Relaxed structures from a DFT study of one impact of a neutral 15 eV Ar atom on GaN(0001), with three Cl for every four top Ga atoms; incident along the normal, on a line that passes 1.42 Å from Cl 1.8 Å above the top and 0.16 Å from Ga 0.1 Å below the top

They can include metastable forms, forms that only their symmetry keeps from distorting, and reference structures, such as a clean host or a free molecule. Many lattices were held, and may come from another functional. Learned potentials proposed many of the starting structures, and made any amorphous part.

A slab after an impact (9 Cl, 72 Ga, 9 H and 72 N atoms), relaxed in r2SCAN with the first 33 atoms held:
162
Lattice="-5.5028 9.5311 0 -11.0056 0 0 0 0 30.7" pbc="T T F"
H -9.177 0.01 2
H -11.912 1.589 2
H -9.177 3.168 2
H -3.674 3.187 2
H -6.409 4.766 2
H -3.674 6.345 2
H -9.177 6.364 2
H -11.912 7.943 2
H -9.177 9.522 2
N -3.667 0.003 3.02
N -6.42 1.589 2.954
N -0.921 1.589 3.02
N -9.17 3.18 3.02
N -3.667 3.174 3.02
N -11.923 4.766 2.954
N -6.423 4.766 3.02
N -14.672 6.357 3.02
N -9.17 6.351 3.02
N -11.926 7.943 3.02
N -6.42 7.943 2.954
N -14.672 9.528 3.02
Ga -7.298 0.068 3.603
Ga -10.088 1.589 3.639
Ga -4.665 1.589 3.603
Ga -7.298 3.109 3.603
Ga -12.8 3.245 3.603
Ga -10.167 4.766 3.603
Ga -4.586 4.766 3.639
Ga -12.8 6.286 3.603
Ga -7.298 6.422 3.603
Ga -10.088 7.943 3.639
Ga -4.665 7.943 3.603
Ga -7.298 9.463 3.603
N -1.839 0.007 5.566
N -10.088 1.588 5.566
N -4.578 1.588 5.565
N -7.341 3.185 5.566
N -1.838 3.17 5.566
N -10.08 4.766 5.566
N -4.585 4.766 5.564
N -7.341 6.347 5.565
N -12.844 6.362 5.565
N -15.583 7.942 5.565
N -10.088 7.942 5.565
N -12.843 9.523 5.566
Ga -3.665 0.007 6.226
Ga -6.42 1.589 6.197
Ga -0.926 1.589 6.225
Ga -9.166 3.185 6.224
Ga -3.665 3.169 6.225
Ga -11.923 4.766 6.198
Ga -6.427 4.766 6.225
Ga -9.167 6.346 6.225
Ga -14.669 6.361 6.226
Ga -11.93 7.942 6.227
Ga -6.42 7.943 6.198
Ga -14.669 9.522 6.224
N -9.172 0 8.177
N -3.67 0 8.178
N -6.419 1.589 8.164
N -0.918 1.591 8.178
N -9.169 3.178 8.177
N -3.67 3.18 8.176
N -11.923 4.767 8.165
N -6.416 4.768 8.177
N -9.171 6.357 8.178
N -3.668 6.353 8.177
N -11.92 7.943 8.178
N -6.419 7.943 8.164
Ga -7.334 0.003 8.822
Ga -10.088 1.589 8.821
Ga -4.588 1.59 8.824
Ga -12.841 3.183 8.823
Ga -7.332 3.177 8.822
Ga -10.091 4.767 8.821
Ga -4.584 4.767 8.831
Ga -12.839 6.353 8.826
Ga -7.334 6.357 8.824
Ga -10.088 7.944 8.829
Ga -4.589 7.94 8.825
Ga -7.336 9.528 8.822
N -7.335 0 10.775
N -1.833 0 10.776
N -10.088 1.589 10.768
N -4.585 1.59 10.778
N -7.327 3.183 10.776
N -1.842 3.187 10.778
N -10.09 4.768 10.773
N -4.582 4.769 10.788
N -12.839 6.358 10.782
N -7.337 6.359 10.778
N -10.089 7.945 10.787
N -4.588 7.933 10.781
Ga -3.666 0.005 11.428
Ga -11.926 1.596 11.403
Ga -6.418 1.588 11.423
Ga -9.166 3.179 11.402
Ga -3.676 3.177 11.44
Ga -11.922 4.771 11.429
Ga -6.415 4.777 11.432
Ga -9.169 6.353 11.425
Ga -11.925 7.944 11.436
Ga -6.421 7.944 11.434
Ga -14.676 9.526 11.407
Ga -14.667 6.352 11.45
N -9.144 3.178 13.349
N -3.654 0.013 13.383
N -11.924 1.625 13.351
N -6.417 1.584 13.376
N -3.688 3.174 13.392
N -11.91 4.779 13.381
N -6.408 4.801 13.383
N -14.651 6.347 13.405
N -9.168 6.351 13.379
N -11.926 7.955 13.39
N -6.425 7.956 13.387
N -14.689 9.517 13.355
Ga -7.361 0.009 14.023
Ga -1.812 0.039 14.017
Ga -10.084 1.594 13.964
Ga -12.853 3.205 14.02
Ga -7.305 3.194 14.004
Ga -10.072 4.748 14.018
Ga -10.08 7.949 14.009
Ga -4.592 7.928 14.037
Ga -4.594 1.581 14.057
Ga -4.583 4.77 14.06
Ga -12.815 6.358 14.069
Ga -7.341 6.375 14.057
N -10.076 1.604 15.912
N -7.246 3.221 15.939
N -10.069 7.955 15.944
N -7.434 0.008 15.976
N -1.782 0.116 15.972
N -4.626 1.543 16.041
N -12.886 3.259 15.96
N -10.023 4.694 15.971
N -4.571 4.78 16.02
N -12.748 6.371 16.05
N -7.362 6.432 16.031
N -4.613 7.875 15.977
Ga -11.882 1.721 16.581
Ga -9.075 3.116 16.573
Ga -9.208 6.353 16.625
Ga -11.883 8.02 16.622
Ga -14.776 9.516 16.594
Ga -9.132 9.508 16.625
Ga -6.489 1.562 16.686
Ga -3.698 3.17 16.662
Ga -11.827 4.756 16.707
Ga -6.403 4.833 16.655
Ga -14.619 6.344 16.672
Ga -6.445 8.041 16.703
Cl -8.129 2.182 18.497
Cl -11.479 2.971 18.502
Cl -8.175 8.562 18.53
Cl -11.5 9.2 18.549
Cl -15.951 9.256 18.538
Cl -10.382 6.045 18.564
Cl -3.871 2.775 18.802
Cl -6.571 5.199 18.798
Cl -14.183 6.308 18.809
